Formula	Symmetry	Case	Theory	Remark	Result	lab value
amorphous In-Ga oxide (In:Ga = 1:1)	-	In atom (bonded to 5 O and 1 H; to 6 O without the defect; 2.08 Å from the defect) at an O vacancy holding one H (charge -1; as H on metal; the missing O was bonded to 1 In and 2 Ga; nearest metals Ga at 1.9 Å, Ga at 2.1 Å, In at 2.2 Å, In at 3.5 Å and Ga at 3.7 Å)	r2SCAN meta-GGA	such values missed their lab check, which had only other elements; a learned potential made the glass; metals trap two of the electrons, and in HSE06 such forms are almost never as stable as charge +1	¹¹⁵In quadrupolar coupling constant C_Q 293 MHz; ηQ 0.18	-
cubic indium(III) phosphide	F-43m	C-on-In substitution	r2SCAN+rVV10 with HSE06 band edges	this method missed its lab check	(1+/0) charge transition level above the VBM 0.88 eV; (1+/0) charge transition level below the CBM 0.54 eV; (0/1-) charge transition level above the VBM 1.25 eV; (0/1-) charge transition level below the CBM 0.17 eV	InP (F-43m): defect level above the valence band = 41.3 meV, or 0.0413 eV (for C, acceptor), defect level above the valence band = 0.04 eV (for C, acceptor)
the reaction cyclo[CH2CHCHCHCHCH]* → C6H6* + H* on Al-terminated γ-TiAl(110)	-	-	rev-vdW-DF2	-	breaking C-H bond distance at the TS 1.39 Å; magnitude of the TS imaginary frequency with the slab atoms held fixed 986 cm⁻¹; total net Bader charge of the adsorbed species in the TS geometry -0.83 e; ZPE(TS) − ZPE(reactant state) -0.16 eV	-
amorphous In-Ga-Zn-O (In:Ga:Zn = 2:1:1)	-	O atom (bonded to 3 In and 1 Ga; 2.49 Å from the defect) at interstitial H (charge +1; as a hydroxyl; nearest metals In at 2.4 Å, In at 2.5 Å, Ga at 2.6 Å, In at 2.8 Å and In at 3.0 Å)	r2SCAN meta-GGA	such values missed their lab check; a learned potential made the glass	¹⁷O NMR quadrupolar coupling parameter C_Q -3.36 MHz; ηQ 0.20	-
amorphous Ta2O5 surface with an OH density of 4.7 nm⁻²	-	reaction O-H* + Hf(NMe2)4 → O-Hf(NMe2)3* + HNMe2 (Hf(NMe2)4 = tetrakis(dimethylamido)hafnium) at a full inhibitor layer of trimethoxy(propyl)silane (bound by Si(nPr)(OMe)3 + H* → SiC5H13O2* + CH4O; 1.6 per nm²), less one molecule per cell,, 1.27 nm² supercell	rev-vdW-DF2//r2SCAN+rVV10	not checked against measurements; a higher saddle may lie on the way; an unconfirmed saddle; one patch of a glass that a learned potential made; the slab has a lower form	transition-state energy referenced to the reactants at infinite separation -1.17 eV	-
N on O's site in amorphous In-Ga-Zn oxide (In:Ga:Zn = 5:1:6)	-	mean over sites	r2SCAN meta-GGA	a learned potential made the glass; not checked against measurements, and a related check on crystals missed	(1+/1-) charge transition level above the VBM 0.74 eV	-
S–Ba pair (neutral atoms, isolated)	-	lowest state found, head-on (180° c.m. scattering), c.m. energies	scalar-relativistic r2SCAN	not checked against measurements	r_min(E = 1 eV) 1.873 Å; r_min(E = 3 eV) 1.808 Å; r_min(E = 10 eV) 1.652 Å; r_min(E = 30 eV) 1.428 Å; r_min(E = 100 eV) 1.135 Å; r_min(E = 300 eV) 0.844 Å	-
amorphous InGaZnO4 surface with an OH density of 6.9 nm⁻²	-	etch step *In + *OH + HCl(g) → *In-Cl + H2O(g) (HCl turning OH into H2O, with its Cl going to In), 1.16 nm² surface cell	HSE06-D3(BJ)//r2SCAN+rVV10	not checked against measurements; one patch of a glass that a learned potential made; the surface is metastable, as it has a lower form	initial-state adsorption energy E_ads (negative values indicate binding) -0.47 eV; net reaction energy including product desorption, relative to the separated reactants -1.16 eV; energy of the adsorbed products relative to the separated reactants, before desorption -1.59 eV; product desorption energy 0.43 eV	-
H2PO4⁻-assisted hydrolysis of the Si–O bond in Si(OSiH3)2F-OSiH3 (SiO2 cluster model) in aqueous solution	-	associative pathway, 3 additional explicit waters, etchant concentration 1 mol/L	r2SCAN-D4/SMD//B3LYP-D4	this method missed its lab check	Gibbs energy change ΔG for forming the prereaction complex from the separated reactants at 25 °C 26.4 kJ/mol; Gibbs free energy of the first transition state (Si-O bond formation) relative to the separated reactants at 25 °C 48.7 kJ/mol; relative Gibbs energy of intermediate 1 (adduct, 25 °C, separated reactants = 0) 34.7 kJ/mol; relative free energy of the second transition structure (H transfer) at 25 °C, with the sum of the isolated reactants set to zero 33.0 kJ/mol; free energy of intermediate 2 (an adduct) with respect to the isolated reactants at 25 °C 33.7 kJ/mol; relative free energy ΔG of the adduct INT3 at 25 °C with the separated reactants as reference 45.2 kJ/mol	-
interstitial O near the interface of amorphous Al2O3 on amorphous InGa3Zn2O8	-	0.9 Å into the amorphous InGa3Zn2O8 from interface 2, bonded to 1 Al + 1 In + 1 O at charge +2, bonded to 1 Ga + 1 In + 1 Zn at charge -2	HSE06 hybrid DFT	one site in one model; not converged with the cell's size; this method missed its lab check	effective electron correlation energy, U_eff, of the defect in charge state +1 -0.34 eV	-
cubic cobalt monosilicide	P213	freestanding 0.66 nm (100) film, at 300 K, transport along the better-conducting in-plane <100> axis, 12 atomic layers thick, two Co/Si surfaces each cut 0.87 Å above the adjacent Co/Si layer	PBEsol on rescaled r2SCAN geometries	not checked against measurements; functionals differ widely on its moments	G_ball/W (ΔEF = -0.2 eV) 2.85 G₀/nm; G_ball/W (ΔEF = -0.1 eV) 2.98 G₀/nm; G_ball/W (ΔEF = +0.1 eV) 3.57 G₀/nm; G_ball/W (ΔEF = +0.2 eV) 3.33 G₀/nm	-
β-gallia	-	Ge-on-Ga substitution, tetrahedrally coordinated Ga site, charge state +1, free-carrier scattering neglected, defect concentration 1 × 10²⁰ cm⁻³	HSE06 (partly with r2SCAN force constants) + T-matrix and Boltzmann transport	the same calculation in r2SCAN missed its lab check on dopants that give free carriers	⟨τph-def⁻¹⟩ at 1.5 THz (mass difference only) 0.00074 ns⁻¹; ⟨τph-def⁻¹⟩ at 2 THz (mass difference only) 0.0030 ns⁻¹; ⟨τph-def⁻¹⟩ at 3 THz (mass difference only) 0.018 ns⁻¹; ⟨τph-def⁻¹⟩ at 4 THz (mass difference only) 0.12 ns⁻¹; ⟨τph-def⁻¹⟩ at 6 THz (mass difference only) 0.21 ns⁻¹	-
N2O on α-cristobalite SiO2(101) with 2.4 trimethylsiloxy and 2.4 OH groups per nm²	-	0.61 intact molecules per nm²	RPBE-D3//r2SCAN+rVV10	not checked against measurements; one of several forms of this termination; at best metastable, as a reacted form is lower in r2SCAN+rVV10	adsorption energy (negative if bound) -0.27 eV	-
amorphous In-Ga-Zn oxide (In:Ga:Zn = 3:1:2)	-	O atom (bonded to 3 In; 2.73 Å from the defect) at interstitial H (charge -1; as a hydroxyl; nearest metals Zn at 2.3 Å, In at 2.4 Å, In at 2.7 Å, In at 2.8 Å and In at 3.0 Å)	HSE06 on r2SCAN geometries	such values missed their lab check; a learned potential made the glass; metals trap two of the electrons, and in HSE06 such forms are almost never as stable as charge +1; includes a lasting rearrangement of the glass	¹⁷O NMR quadrupolar coupling parameter C_Q 5.46 MHz	-
the reaction MoCl5* → MoCl4* + Cl* on Mo(110) precovered with 7.1 CH3 per nm²	-	1.12 nm² cell	harmonic transition-state theory on rev-vdW-DF2	this method missed its lab check on clean surfaces' barriers; the layer rearranges into a higher form than its reference, and a lower one may exist; may be too fast, as any rise to the separated fragments isn't counted	log10 k_fwd (s⁻¹) at 200 °C 8.0; log10 k_fwd (s⁻¹) at 300 °C 8.8; log10 k_fwd (s⁻¹) at 400 °C 9.4; decadic logarithm of the reactive sticking coefficient at 300 °C in the absence of blocking by the layer 0.0	-
ZrO2 in the tetragonal P42/nmc phase with 6.25% germanium substitution on the cation sublattice	-	stress-free, Zr30Ge2O64 SQS supercell, one configuration	DFT-LDA	the same calculation in r2SCAN+rVV10 missed its lab check	one third of the trace of the static dielectric tensor at fixed strain 33.5; lowest principal clamped static permittivity ε^S 23.4; intermediate principal low-frequency dielectric constant at constant strain, ionic plus electronic 35.5; maximum principal value of the clamped static dielectric tensor (constant strain) 41.7	-
electron-impact polar dissociation of Pb(OH) gas to OH⁻ + Pb⁺	-	-	PBE0-D3(BJ)//ωB97X-D3(BJ)	not checked against measurements	thermochemical threshold at 0 K 8.22 eV	-
amorphous In-Ga-Zn-O (In:Ga:Zn = 2:3:1)	-	In atom (bonded to 6 O at 2.12 to 2.26 Å), non-defective cell, melt-quench realization 2	LAK on r2SCAN geometries	such values missed their lab check, which had only other elements; a learned potential made the glass	¹¹⁵In quadrupolar coupling constant C_Q 120 MHz	-
β-trisilicon tetranitride	P63/m	Ge-on-Si substitution neighboring a vacant N site, at the N site with 3 Si neighbors (average distance 1.73 Å), spin moment 1 μB in the 0 charge state and 0 μB in the -1 charge state, with the -1 charge state in a metastable structure	DD-r2SCAN + one-dimensional multiphonon theory with HSE06 coupling	other routes probably dominate; such values missed their lab check badly, and real capture can be far faster	direct MPE hole capture cross section at 300 K (initial charge -1) 2.9e-24 cm²	-
free-standing (011) slab of polar orthorhombic (Pca21) HfO2 with 16 cation layers	-	bulk P ∥ c, clean slab, +/− faces set by P as cut	r2SCAN+rVV10	not checked against measurements; the film left that phase as it relaxed, and what it became depends on the search; the phase may yet survive in DFT; a lower form may have been missed	average bond distance in metal layer 1 counting from the positively polarised surface 2.104 Å; average bond distance in metal layer 2 counting from the positively polarised surface 2.128 Å; average bond distance in metal layer 3 counting from the positively polarised surface 2.108 Å; average bond distance in metal layer 4 counting from the positively polarised surface 2.118 Å; average bond distance in metal layer 5 counting from the positively polarised surface 2.113 Å; average bond distance in metal layer 6 counting from the positively polarised surface 2.116 Å	-
amorphous In-Ga-Zn-O (In:Ga:Zn = 2:2:1)	-	Zn atom (with a share of the trapped electrons; neighbours O at 2.03, 2.10 and 2.18 Å; nearest metal Ga at 2.50 Å; 4.5 Å from the defect) at interstitial H (charge -1; as a hydroxyl; nearest metals Zn at 2.5 Å, In at 2.7 Å, In at 2.8 Å, Ga at 2.9 Å and Zn at 2.9 Å)	r2SCAN ΔSCF	not checked against measurements; a learned potential made the glass; it may ionize in a larger cell; metals trap two of the electrons, and in HSE06 such forms are almost never as stable as charge +1; includes a lasting rearrangement of the glass; without the cell's charged background, about 0.2 eV higher per unit of positive charge	Zn 2p binding energy relative to the average for zinc in the defect-free film -0.19 eV	-
cubic zirconium mononitride	Fm-3m	neutral vacant N site, referenced to elemental N	r2SCAN meta-GGA	not checked against measurements	formation energy E_f 3.42 eV	-
amorphous HfAl2O5	-	reaction Hf-O + HF → Hf-F + H-O of one molecule with one Hf-O bond, at one 2.12 Å bond picked for a low transition state, with the attacked Hf bonded to 6 O, and the leaving O to 2 Al and 1 Hf at angles of 100° and 106° to the bond	r2SCAN on r2SCAN+rVV10 geometries	the same calculation in r2SCAN+rVV10 missed its lab check on reaction energies; a learned potential made the glass; the search is unsure in glasses with a metal; the molecule falls apart with no barrier; the attacked bond doesn't fully break	reaction energy relative to the gas-phase molecule and the pristine glass (negative = exothermic) -0.47 eV	-
Pd_2 cluster on the clean GaN(10-10) surface	-	most stable configuration found, no reaction with the surface	HSE06+D3(BJ)//r2SCAN+rVV10	the same calculation in r2SCAN+rVV10 missed its lab check	energy released per atom when isolated adatoms aggregate into the cluster (positive if exothermic) 0.11 eV; adatom detachment energy (one atom, final state an isolated adatom) 0.23 eV; per-atom atomization energy of the supported cluster, to free atoms and the bare surface 2.63 eV	-
Ru(acac)(CO)2 adsorbed on Al-terminated RuAl(100)	-	acac: acetylacetonate	rev-vdW-DF2	-	net adsorbate charge (Bader partitioning of the electron density) -2.83 e; adsorbate-induced work function change, one adsorbate per 1.61 nm² 0.68 eV; harmonic ν_max of the adsorbate 3078 cm⁻¹	-
Hf0.5Zr0.5O2 (polar orthorhombic, Pca2_1) co-doped with La on 6.25% and Sc on 6.25% of cation sites, with charge-compensating vacancies on 3.12% of the O sublattice	-	stress-free, Hf14Zr14La2Sc2O62 SQS supercell, one configuration	DFT-LDA	not checked against measurements; the polar phase is strongly distorted	calculated band gap Eg (counting any defect levels) 3.77 eV	-
Te at the Σ5 symmetric tilt grain boundary on the (210) plane with [001] tilt axis in fcc Ag	-	areal solute density 1/0.75 nm⁻²	RPBE	only its sign in r2SCAN was checked against measurements	Rice-Wang change in cleavage work per impurity atom (negative when embrittling), impurity left in place on cleavage -0.55 eV	-
amorphous In3GaZn2O8 capped with amorphous Al2O3	-	O atom (bonded to 2 Al at 1.69 to 1.70 Å with an angle of 136°; 3.7 Å from the defect's centre; 1.9 Å into the amorphous Al2O3 from the interface) at an O vacancy (charge +2; 4.2 Å into the amorphous Al2O3 from the interface) in a stack	PBEsol ΔSCF on HSE06 geometries	atoms' shifts narrowly missed their lab check; one small model of the interface; includes a wider rearrangement of the stack	O 1s core-level shift relative to the same atom in the defect-free structure 0.18 eV; O 1s chemical shift due to initial-state effects, relative to the same atom in the defect-free system 0.17 eV; final-state contribution to the O 1s core-level shift relative to the same atom without the defect 0.01 eV	-
W(110) with 0.9×10¹⁴ O/cm² on its terrace	-	etch step *W + *O → WO(g) (the W is an adatom, and takes O from the terrace), 1.13 nm² surface cell	RPBE//r2SCAN+rVV10	not checked against measurements; a higher saddle may lie on the way; its electronic state is in doubt	overall activation energy with desorption included, taken as the largest climb from any state to a later one 5.85 eV	-
Al/Ir-terminated IrAl(110) surface with adsorbed Al(N(CH3)2)F	-	-	rev-vdW-DF2	-	net adsorbate charge (Bader partitioning of the electron density) 0.49 e; adsorbate-induced work function change, one adsorbate per 1.02 nm² -0.19 eV; harmonic ν_max of the adsorbate 2986 cm⁻¹	-
an O vacancy holding one H in amorphous Ga-Zn oxide (Ga:Zn = 1:1)	-	mean over 4 sites with 2 Ga + 2 Zn around the site, Fermi level at the conduction band minimum, against ½O2 and ½H2	HSE06 hybrid DFT	a learned potential made the glass; not checked against measurements	formation energy of the defect in the +1 charge state 3.77 eV	-
ZrO2	P42/nmc	Ag on Zr's site	HSE06 hybrid DFT	less sure for a partly filled d or f shell; the host's gap may be too narrow	(1-/2-) charge transition level above the VBM 1.76 eV; (1-/2-) charge transition level below the CBM 3.98 eV; (2-/3-) charge transition level above the VBM 2.41 eV; (2-/3-) charge transition level below the CBM 3.33 eV	-